Simulation summary

[LDA] CoO2Pt [R-3m, no. 166]: DOS within ~0.2 eV of EF = 0.135 states/eV per atom, average vF = 6.320 10⁵ m/s
[GFN1-xTB (tight binding)] MoS3SeTi [P3m1, no. 156] (remark: doubtful: it relaxed to a cell whose proportions differ from the given one's by over 8%): DOS within ~0.2 eV of EF = 0.686 states/eV per atom, shear modulus (VRH average) = 15.74 GPa, VRH Young's modulus = 42.97 GPa, elastic stiffness constant C11 = 133.4 GPa, elastic stiffness constant C12 = 44.84 GPa, elastic stiffness constant C13 = 14.86 GPa
[WC] PdY [Cmcm, no. 63], +2.4% uniaxial strain along [010], other dimensions held: DOS within ~0.2 eV of EF = 0.704 states/eV per atom, average vF = 4.661 10⁵ m/s
[optPBE-vdW] Co3Si2 [R-3m]: DOS within ~0.2 eV of EF = 1.015 states/eV per atom, spin polarization near the Fermi level = -33.73 %, highest spin magnetic moment among all atomic sites = 0.242 μ_B
[r²SCAN] BiLa2O2PPd2 [P4mm, no. 99]: DOS within ~0.2 eV of EF = 0.473 states/eV per atom, shear modulus (VRH average) = 32.15 GPa, VRH Young's modulus = 84.81 GPa, elastic stiffness constant C11 = 147.4 GPa, elastic stiffness constant C12 = 58.41 GPa, elastic stiffness constant C13 = 62.61 GPa
[PBEsol] Mn2Fe2Ni [I4mm], +1% uniaxial strain along [001] (remark: doubtful): DOS within ~0.2 eV of EF = 1.047 states/eV per atom, spin polarization near the Fermi level = 25.66 %, highest spin magnetic moment among all atomic sites = 2.312 μ_B, energy difference ΔE with respect to the unstrained lattice = 0.748 meV per atom, σ (uniaxial, tension positive) = 2.279 GPa
[LDA] Co2LiSn [Fm-3m, no. 225], on the lattice of Co2FeSn: DOS within ~0.2 eV of EF = 0.798 states/eV per atom, average vF = 3.008 10⁵ m/s, highest spin magnetic moment among all atomic sites = 0.000 μ_B
[LDA] CHf2 [R-3m, no. 166]: DOS within ~0.2 eV of EF = 0.508 states/eV per atom, average vF = 4.082 10⁵ m/s
[r²SCAN] Ag3Te [Pm-3m]: DOS within ~0.2 eV of EF = 0.205 states/eV per atom, average vF = 10.59 10⁵ m/s, unscreened plasma energy averaged over polarisation directions = 5.777 eV, ρ0λ averaged over transport directions = 16.98 10⁻¹⁶ Ω m²
[r²SCAN] Cd2PdY3 [P4/mmm, no. 123]: DOS within ~0.2 eV of EF = 0.692 states/eV per atom
[HISS+SOC] AgAl6Ba [P4/mmm, no. 123]: DOS within ~0.2 eV of EF = 0.251 states/eV per atom
[SCAN] NbPt2 [Fd-3m, no. 227], on the lattice of NbCo2: DOS within ~0.2 eV of EF = 0.663 states/eV per atom
[PBEsol] AuCaRuSi2 [I-4m2, no. 119]: DOS within ~0.2 eV of EF = 0.480 states/eV per atom, shear modulus (VRH average) = 68.18 GPa, VRH Young's modulus = 174.1 GPa, elastic stiffness constant C11 = 201.3 GPa, elastic stiffness constant C12 = 93.44 GPa, elastic stiffness constant C13 = 90.99 GPa
[r²SCAN] CoIrRuTa [Pmmm, no. 47]: DOS within ~0.2 eV of EF = 0.785 states/eV per atom, average vF = 4.090 10⁵ m/s, unscreened plasma energy averaged over polarisation directions = 5.525 eV, ρ0λ averaged over transport directions = 7.883 10⁻¹⁶ Ω m²
[PBEsol] Rh3Sn [I4/mmm, no. 139]: DOS within ~0.2 eV of EF = 1.297 states/eV per atom, average vF = 2.046 10⁵ m/s
[PBEsol] NiAg4Cu2 [I4/mmm]: DOS within ~0.2 eV of EF = 0.379 states/eV per atom, shear modulus (VRH average) = 40.31 GPa, VRH Young's modulus = 109.2 GPa, elastic stiffness constant C11 = 181.6 GPa, elastic stiffness constant C12 = 87.31 GPa, elastic stiffness constant C13 = 113.8 GPa